DFT results

Mg$_{4}$PdHg$_{2}$ (No. 166) (fixed Mg$_{4}$PdZn$_{2}$ cell) was studied in MS2, where its N(E) within ~0.2 eV of E$_{F}$ equals 0.286 states/eV per atom. Within TM, Hg$_{3}$PbTe$_{4}$ (No. 221) is found to have a N(E) within ~0.2 eV of E$_{F}$ of 0.485 states/eV per atom. FeGaSn (Pmmm) was studied in PBEsol (remark: not the ground state; doubtful), where its N(E) within ~0.2 eV of E$_{F}$ equals 0.784 states/eV per atom and its Fermi-surface average of v$_{F}$ equals 3.993 10⁵ m/s. Within rSCAN, TaPt$_{2}$ (No. 71) is found to have a N(E) within ~0.2 eV of E$_{F}$ of 0.506 states/eV per atom and a Fermi-surface average of v$_{F}$ of 6.254 10⁵ m/s.